r2SCAN+U run on strontium lanthanum manganese oxide Sr3LaMn4O12 (space group P-42m) finished: magnetisation = 0.67 T, spin polarisation at Fermi level = 100 %
r2SCAN+U run on lithium neptunium fluoride LiNpF6 (space group C2/m) finished: magnetisation = 0.19 T